Task: estimate the r2SCAN meta-GGA result for Nb1 Pt1 (space group No. 51) (+0.8% uniaxial deformation along [001]).
Answer: density of states within about 0.2 eV of the Fermi level 0.831 states/eV per atom, mean Fermi velocity 4.182 10⁵ m/s, energy relative to the unstrained cell 0.994 meV/atom and uniaxial stress, positive in tension 2.474 GPa

Task: estimate the DFT-LDA result for Cu1 In1 Sn1 (space group No. 131).
Answer: density of states within about 0.2 eV of the Fermi level 0.338 states/eV per atom

Task: estimate the TASK result for HfZrHg2 (space group P4mm).
Answer: density of states within about 0.2 eV of the Fermi level 0.838 states/eV per atom and mean Fermi velocity 3.969 10⁵ m/s

Task: estimate the HSE06 hybrid DFT result for C2 Si2 Ti3 V1 (space group No. 156) (lattice parameters set to Ti₃VC₂Ge₂ values).
Answer: density of states within about 0.2 eV of the Fermi level 0.452 states/eV per atom

Task: estimate the MS-B86bl result for Al6 Ti2 Y1 (space group No. 191) (lattice parameters set to YSc₂Al₆ values).
Answer: density of states within about 0.2 eV of the Fermi level 0.526 states/eV per atom

Task: estimate the r2SCAN meta-GGA result for Ag3 V1 (space group No. 221) (lattice parameters set to VPd₃ values).
Answer: density of states within about 0.2 eV of the Fermi level 0.466 states/eV per atom, mean Fermi velocity 4.170 10⁵ m/s, spin polarisation near the Fermi level 8.76 % and largest spin moment on one atom 2.814 μB

Q: What does DFT-LDA give for Hf1 N2 W2 (space group No. 71)?
A: The density of states within about 0.2 eV of the Fermi level is 0.378 states/eV per atom.

Q: What does PBEsol+SOC give for Pd1 Ru1 Si1 (space group No. 216)?
A: The density of states within about 0.2 eV of the Fermi level is 0.684 states/eV per atom.